DFT results

- wurtzite GaN with Sr on 25% of the cation sites and Ti on 25% of the cation sites, stress-free, one quasi-random Ga24Sr12Ti12N48 cell: r²SCAN (remark: not checked against measurements) kt2 (electromechanical coupling) 4.2 %
- wurtzite GaN with Lu on 33.3% of the cation sites, (0001) film at +2% biaxial strain, one quasi-random Ga32Lu16N48 cell: r²SCAN+rVV10 (remark: not checked against measurements) kt2 (electromechanical coupling) 17.4 %
- (Na, Al)-codoped w-ZnO with Na on 25% and Al on 25% of cation sites, stress-free, one quasi-random Zn24Na12Al12O48 cell: r²SCAN+rVV10 (remark: not checked against measurements) kt2 (electromechanical coupling) 13.0 %
- (Mg, Zr)-codoped wurtzite AlN (25% and 25% of cation sites, respectively) with alternating doped and undoped basal planes, stress-free, Al24Mg12Zr12N48 cell: HSE06 (remark: the same calculation in r2SCAN+rVV10 missed its lab check) kt2 (electromechanical coupling) 17.8 %
- wurtzite ZnS with Ca on 25% of the cation sites, stress-free, one quasi-random Zn36Ca12S48 cell: HSE06 (remark: not checked against measurements) kt2 (electromechanical coupling) 11.0 %